Calculated properties

Calculations on a Cu$_{i}$ center in rhombohedral Mg$_3$Sc$_6$Zr$_2$Te$_{14}$Se$_2$ in R3m, No. 160 with r2SCAN+rVV10 (remark: in a cell of 27 atoms, may include the filling of a band) yield a binding energy of an extra copper atom to the host lattice of -0.23 eV.